Simulation summary

Calculations on TaRhNi4 (space group No. 216) ((001) plane strained biaxially by +0.75%) with SevenNet-0 (machine-learned potential) yield an energy relative to the unstrained cell of 0.954 meV/atom and a mean in-plane stress, positive in tension of 1.655 GPa.
Calculations on 4H-SiC (space group P63mc) (-1% biaxial strain in the (11-20) plane) with GFN1-xTB (tight binding) yield an energy relative to the unstrained cell of 3.255 meV/atom and a mean in-plane stress, positive in tension of -4.659 GPa.
Calculations on Mg2HfTiN4 (space group P2/m) (+1.5% uniaxial strain along [001], other dimensions held) with r2SCAN meta-GGA yield an energy relative to the unstrained cell of 3.371 meV/atom and a uniaxial stress, positive in tension of 7.088 GPa.
With AM05, we obtain for Pb4SSe2Te (space group No. 123) ((001) plane strained biaxially by +0.5%) an energy relative to the unstrained cell of 0.522 meV/atom and a mean in-plane stress, positive in tension of 0.641 GPa.
Calculations on niobium diphosphide (space group No. 12) (+1% (001) biaxial strain, out-of-plane dimension fixed) with SCAN+rVV10 yield an energy relative to the unstrained cell of 3.379 meV/atom and a mean in-plane stress, positive in tension of 3.812 GPa.
With GGA-PBEsol, we obtain for cesium peroxide (space group No. 64) (uniaxial strain ε = +0.75% along [010]) an energy relative to the unstrained cell of 0.137 meV/atom and a uniaxial stress, positive in tension of 0.230 GPa.
With PBEsol+D3(BJ), we obtain for InGaPSb (space group No. 25) (uniaxial strain ε = -1.5% along [100]) an energy relative to the unstrained cell of 1.130 meV/atom and a uniaxial stress, positive in tension of -0.954 GPa.
With r2SCAN+D3(BJ), we obtain for Ga5Al3TeSe7 (space group No. 156) ((0001) plane strained biaxially by -2.25%) an energy relative to the unstrained cell of 10.15 meV/atom and a mean in-plane stress, positive in tension of -2.957 GPa.
With rVV10, we obtain for In2Sb2S3Se3 (space group No. 160) (+2% (0001) biaxial strain, out-of-plane dimension fixed) an energy relative to the unstrained cell of 7.488 meV/atom and a mean in-plane stress, positive in tension of 2.226 GPa.
With PET-MAD-S 1.6 (machine-learned potential), we obtain for orthorhombic cesium lead bromide (space group No. 62) (uniaxial strain ε = +1.6% along [010]) an energy relative to the unstrained cell of 0.581 meV/atom and a uniaxial stress, positive in tension of 0.304 GPa.
Calculations on MgCdSn2P2As2 (space group No. 1) (uniaxial strain ε = -1.5% along [100]) with r2SCAN meta-GGA yield an energy relative to the unstrained cell of 0.900 meV/atom and a uniaxial stress, positive in tension of -0.713 GPa.
With rVV10, we obtain for Sb4Se4TeS (space group No. 10) ((001) plane strained biaxially by -0.5%) an energy relative to the unstrained cell of 0.357 meV/atom and a mean in-plane stress, positive in tension of -0.399 GPa.
With PET-OMat-S (machine-learned potential), we obtain for Ga3NAs2 (space group No. 119) ((001) plane strained biaxially by +1.5%) an energy relative to the unstrained cell of 3.680 meV/atom and a mean in-plane stress, positive in tension of 2.027 GPa.
Calculations on SnSi4Ge2C (space group No. 8) ((001) plane strained biaxially by -4.5%) with DFT-LDA (remark: doubtful) yield an energy relative to the unstrained cell of 39.39 meV/atom.
Calculations on NaBiHf2O6 (space group R3) (+2% uniaxial strain along [11-20]) with MACE-MPA-0 (machine-learned potential) yield an energy relative to the unstrained cell of 3.100 meV/atom and a uniaxial stress, positive in tension of 3.609 GPa.
With PET-MAD-S 1.6 (machine-learned potential), we obtain for GaAlO2 (space group R-3m) (+1.2% uniaxial strain along [1-100]) an energy relative to the unstrained cell of 1.582 meV/atom and a uniaxial stress, positive in tension of 3.993 GPa.